* Pb7SeBr12 (space group R-3, #148): r2SCAN+rVV10 mean atomic volume 37 Å³ per atom